We ran r2SCAN, for the best-conducting or the mean polarisation on rhombohedral PtTe (space group No. 166) (remark: above a zero of ε1 at 4.81 eV that is too damped to count) and found that its lowest plasmon energy for the electric field along the most conductive direction or averaged over directions is 15.11 eV.

We ran Boltzmann equation in r2SCAN on hexagonal Ba3NiC6 (space group No. 176) (temperature: 300) and found that its mean fractional phonon linewidth ⟨Γ/ω⟩ at room temperature from r²SCAN is 30.4 %.

We ran r2SCAN+rVV10 on LiZr4S7 (space group P-3m1) and found that its enthalpy of formation is -1.8 eV atom⁻¹.

We ran DFT-r2SCAN on InGa2AlBi2Sb2 (space group Fmm2) and found that its theoretical density is 6.10 g/cm^3, its decomposition energy (negative if stable) is 28 meV per atom, its cohesive energy of the solid is 2.78 eV atom⁻¹ and its DOS(EF) is 0.01 per eV per atom.

We ran r2SCAN+rVV10 on monoclinic PbSn2GeTe4 (100) (space group No. 8) and found that its surface energy σ is 0.4 J/m2.

When RhPTe (space group P213) (temperature: 600, bands: hse06, doping: 21) is calculated with r2SCAN's bands fitted to HSE06's (with spin-orbit coupling), the bandgap of the input band structure (HSE06 with spin-orbit coupling, negative if the bands overlap) is 1.16 eV.

We ran DFT-r2SCAN on rhombohedral Na6Ti7O14 (space group No. 148) and found that its theoretical electronic band gap is 0.6 eV.

We ran DFT-r2SCAN on orthorhombic FeCo2Si6 (space group No. 63) and found that its theoretical density is 5.01 g/cm^3, its decomposition energy (negative if stable) is 44 meV per atom, its cohesive energy of the solid is 5.00 eV atom⁻¹ and its DOS(EF) is 0.34 per eV per atom.